Calculated properties

Zn$_3$RuFe$_2$ in P4/mmm; GGA-PBEsol; net magnetization: 0.9 μB per atom
L12 Mn$_3$Ge, uniaxially strained by -2.4% along [001]; DFT-LDA; net magnetization: 1.7 μB per atom; vs experiment: unstrained Mn3Ge (D0_22, I4/mmm): saturation moment per atom = 0.23 μB (298 K, composition Mn3.4Ge)
CuNi$_2$Ta in I4/mmm, keeping the HfNi$_2$Cu lattice; r²SCAN; net magnetization: 0.0 μB per atom
W$_3$MoO$_8$ in Pm$\bar{3}$m; r²SCAN; net magnetization: 0.7 μB per atom
Mn$_2$Mg$_2$S$_3$Se in R3m; GGA-PBEsol (remark: not the ground state); net magnetization: 1.2 μB per atom
NiMg$_3$O$_4$ in Pm$\bar{3}$m, uniaxially strained by +3% along [110]; DFT-LDA; net magnetization: 0.0 μB per atom
CoTi$_2$H$_2$ in I4/mmm; HSE; net magnetization: 0.2 μB per atom
MnZnO$_3$ in R$\bar{3}$; r²SCAN; net magnetization: 0.6 μB per atom
La$_2$TmO$_4$I in P4/mmm; r²SCAN; net magnetization: 0.2 μB per atom
tetragonal EuSb2O4I in P4/mmm; LDA+U; net magnetization: 0.8 μB per atom
Al$_3$Fe$_2$Mn in P4/mmm, at a pressure of 8 GPa; HSE (remark: doubtful: the run may have ended in a false, metastable or unconverged electronic or spin state); net magnetization: 0.6 μB per atom
HfFe5 in Cmmm; HSE; net magnetization: 2.1 μB per atom
K2MnI5Br in I4mm; DFT-LDA; net magnetization: 0.4 μB per atom
GaMn in P2$_1$3; DFT-LDA; net magnetization: 1.5 μB per atom
NbTiO$_4$ in I$\bar{4}$m2, uniaxially strained by -2% along [001]; GGA-PBEsol; net magnetization: 0.1 μB per atom
MnSr$_2$O$_3$ in Immm, uniaxially strained by -1% along [010]; PBEsol+SOC; net magnetization: 0.6 μB per atom